{"compound": "Zn/Ge co-doped rocksalt GaN with 12.5% Zn and 12.5% Ge on the cation sites", "system": "zero stress, one Ga36Zn6Ge6N48 special quasirandom structure (SQS)", "method": "PBEsol", "remark": "not checked against measurements", "lattice constant a [Å]": 4.229}
{"compound": "Ga/Lu co-doped rocksalt AlN with 16.7% Ga and 16.7% Lu on the cation sites", "system": "zero stress, one Al32Ga8Lu8N48 special quasirandom structure (SQS)", "method": "r2SCAN+rVV10", "remark": "not checked against measurements", "lattice constant a [Å]": 4.215}
{"compound": "wurtzite ZnO with Cd on 25% of the cation sites", "system": "(0001) film at -3% biaxial strain, one quasi-random Zn36Cd12O48 cell", "method": "LDA", "remark": "not checked against measurements", "lattice constant a [Å]": 3.180, "c [Å]": 5.440}
{"compound": "rock salt GaN with Be on 8.33% of the cation sites and Si on 8.33% of the cation sites", "system": "stress-free, one quasi-random Ga40Be4Si4N48 cell", "method": "r2SCAN", "remark": "not checked against measurements", "lattice constant a [Å]": 4.189}